Crystal	Space group	Method	Energy of formation [eV per atom]
HgMnF4	I41md	r²SCAN	-2.23
Mo3S4	P2_1/m	r²SCAN	-0.69
Ca3PbHgO6	R-3c	r²SCAN	-2.01
CoNi3Be4	Im-3m	GGA-PBE	-0.46
Li7Pr2C	C2/m	r2SCAN+rVV10	-0.04
LiMn2AsN	P4/mmm	r²SCAN	-0.61
CdGeSeBr2	Cmcm	r2SCAN+rVV10	-0.65
TlBS3	P2_1/c	GGA-PBE	-0.38